Computed values

Within DD-PBE0 on HSE06 geometries, the complex formed by substitutional sulfur and substitutional bismuth (S_Ge–Bi_Ge) in germanium (measured cell parameters, net charge 0, electron spin 1/2, defect symmetry close to Cs) (remark: this charge is never the stable one; sensitive to the k-mesh) is found to have a net spin on all the Bi atoms of 0.02 electrons, a net spin on all the Ge atoms of 0.85 electrons and a net spin on all the S atoms of 0.12 electrons.